Computed values

Task: estimate the r²SCAN result for Y6CoBi2 (P-62m).
Answer: E_f -0.55 eV atom⁻¹

Task: estimate the r²SCAN result for ZrCo3B2 (P6/mmm) (NSP calculation).
Answer: E_f -0.47 eV atom⁻¹